We ran r2SCAN on La<sub>3</sub>Pt in Cmcm, No. 63 and found that its DOS at E<sub>F</sub> with SOC is 1.30 per eV per atom and its cohesive energy with SOC is 4.83 eV/atom.
When Ca<sub>2</sub>BiMnO<sub>6</sub> in P2<sub>1</sub>/m, No. 11 is calculated with HSE06, the calculated electronic band gap is 1.60 eV.
When CuMg2Cl6 in C2/m is calculated with r²SCAN+U+rVV10, the principal EFG component V<sub>zz</sub> at the Cu site is 22.0 ×10²¹ V/m², the electric field gradient asymmetry η at the copper nucleus is 0.04, the magnitude of the Cu quadrupole coupling constant is 117 MHz, the highest Cu NQR frequency is 58.5 MHz, the principal EFG component V<sub>zz</sub> at the Mg site is -0.75 ×10²¹ V/m² and the electric field gradient asymmetry η at the magnesium nucleus is 0.36.
When Li<sub>2</sub>LaBiSe<sub>4</sub> in P2/m, No. 10 is calculated with r²SCAN+rVV10 shifted to the HSE06 gap, the calculated optical absorption onset relative to E<sub>g</sub> is 0.66 eV, the photon energy at which the direct absorption coefficient reaches 10 μm⁻¹ is 3.04 eV, the direct absorption coefficient at 589 nm is 0.00 per μm and the ideal solar cell efficiency η (thickness L = 0.5 μm, direct absorption) is 7.4 %.
We ran r2SCAN on Ru2RhAl3 in Cmmm and found that its unscreened Drude plasma energy is 6.34 eV, its minimum unscreened plasma energy over polarizations is 5.80 eV, its energy of the lowest-lying plasmon is 20.96 eV, its solar absorptance of an opaque sample is 39 %, its T<sub>vis</sub> of a 10 nm film is 46 % and its spectral width of the hyperbolic regime is 0.00 eV.
When C<sub>4</sub>H<sub>10</sub>K<sub>2</sub>O<sub>12</sub>P<sub>4</sub>Zn<sub>2</sub> in P-1, No. 2 is calculated with r²SCAN+rVV10, the effective mass of electrons at an angle of 21° to the normal of the (100) plane is 0.60 m₀, the effective mass m<sub>n</sub>* for electrons 17° away from [11−1] is 0.77 m₀ and the effective mass m<sub>n</sub>* for electrons 14° away from [011] is 0.84 m₀.
When LiInSnO<sub>4</sub> in Imma, No. 74 is calculated with r2SCAN, the Sn 5p orbital occupancy per atom is 0.9, the band center ε_5p − E<sub>VBM</sub> of occupied Sn states is -3.23 eV, the O 2p orbital occupancy per atom is 5.0 and the band center ε_2p − E<sub>VBM</sub> of occupied O states is -1.83 eV.
When C<sub>15</sub>H<sub>9</sub>Cl<sub>2</sub>NO<sub>3</sub> in P-1, No. 2 is calculated with r²SCAN+SOC, the valence-band spin splitting is 0.00 meV, the valence-band spin-splitting coefficient α is 0.00 eV Å, the conduction-electron spin splitting is 0.00 meV and the spin-splitting strength α in the conduction band is 0.00 eV Å.